We ran HSE06 on monoclinic Co3Au3Sn2 (Pm, #6) (-1% uniaxial strain along [010]) and found that its total magnetic moment per atom is 0.0 μB/atom. We ran BEEF-vdW on cubic Nb8AlCo3Mo4 (Pm-3m, #221) and found that its total magnetic moment per atom is 0.2 μB/atom.